{"compound": "L21 MnCo2Al", "method": "TM", "mean Fermi speed [10⁵ m/s]": 1.646, "spin polarisation near the Fermi level [%]": 86.00, "maximum spin magnetic moment on a single atom [μB]": 2.608}
{"compound": "hexagonal diamond Si", "system": "under biaxial strain of +1.5% in the (0001) plane, other dimensions fixed", "method": "CAM-B3LYP", "computed band-gap energy [eV]": 3.74, "experiment": "unstrained Si (4H, P63/mmc): optical gap = 1.2 eV (single crystal)"}
{"compound": "cubic K1 Li2 P1", "space_group": "Fm-3m, #225", "method": "PET-OMat-S+D3(BJ) (machine-learned potential)", "G_VRH [GPa]": 12.40, "Hill-averaged Young's modulus [GPa]": 33.51, "elastic stiffness c11 [GPa]": 91.03, "elastic stiffness c12 [GPa]": 10.54, "elastic stiffness c44 [GPa]": 4.03, "VRH Poisson's ratio": 0.351}
{"compound": "trigonal Cs1 Ga1 H1 Sb1", "space_group": "P3m1, #156", "method": "vdW-DF2", "formation energy per atom [eV per atom]": -0.47}
{"compound": "cubic Co1 Ge1 Mn1 Zr1", "space_group": "F-43m, #216", "method": "WC", "wavenumber of the lowest-lying optical phonon at the Brillouin zone centre (negative if imaginary) [cm^-1]": 196.9}
{"compound": "orthorhombic As1 Na3 S4", "space_group": "Pmn2_1, #31", "method": "PBEsol", "computed band-gap energy [eV]": 2.17}
{"compound": "monoclinic Cl4 Cs1 K2 Tl1", "space_group": "P2/m, #10", "system": "(001)-plane biaxial strain: +2.4%", "method": "PBEsol", "wavenumber of the lowest-lying optical phonon at the Brillouin zone centre (negative if imaginary) [cm^-1]": 28.73, "average high-frequency dielectric constant": 2.814, "n_avg (long-wavelength limit, mean over directions)": 1.677}
{"compound": "LiLuPdSn", "space_group": "F-43m", "method": "MACE-MPA-0 (machine-learned potential)", "bulk modulus B0 [GPa]": 95}
{"compound": "tetragonal Mg1 Sc4 Zr1", "space_group": "P4/mmm, #123", "method": "LDA", "mean density of states in a window of roughly ±0.4 eV centred on EF [states/eV per atom]": 1.530}
{"compound": "tetragonal Ba1 Ca1 Cu1", "space_group": "I4mm, #107", "method": "PBEsol", "resistivity ρ at 300 K [μΩ cm]": 43.8}
{"compound": "tetragonal Au2 Ti1 Zn1", "space_group": "P4/mmm, #123", "system": "in the ScAu2Zn lattice", "method": "HISS", "mean density of states in a window of roughly ±0.2 eV centred on EF [states/eV per atom]": 0.374, "spin polarisation near the Fermi level [%]": 10.62, "maximum spin magnetic moment on a single atom [μB]": 1.101}
{"compound": "rhombohedral In2 O6 Sn1 Sr1", "space_group": "R3, #146", "method": "SevenNet-l3i5 (machine-learned potential)", "wavenumber of the lowest-lying optical phonon at the Brillouin zone centre (negative if imaginary) [cm^-1]": 108.2}
{"compound": "CuAu-I ordered In0.5Ga0.5As", "space_group": "P-4m2, #115", "system": "+3% strain along [001], no Poisson relaxation", "method": "r2SCAN", "remark": "doubtful: the differences between the cells may be largely numerical noise or rounding; without LO-TO splitting", "highest optical phonon frequency at Γ [cm^-1]": 231}
{"compound": "trigonal Au9 Nb2 Ti1", "space_group": "P-3m1, #164", "method": "r2SCAN", "remark": "doubtful: two programs disagree under PBEsol", "density [g/cm^3]": 15.51, "length of lattice vector c [Å]": 7.179}
{"compound": "orthorhombic Cu1 Hg7", "space_group": "Fmmm, #69", "method": "PET-OMAD-S (machine-learned potential)", "atomic volume [Å3/atom]": 21.3}
{"compound": "monoclinic Br2 Se2 Ti1", "space_group": "C2/m, #12", "method": "GW (G0W0@PBEsol)", "computed Eg^dir [eV]": 1.783}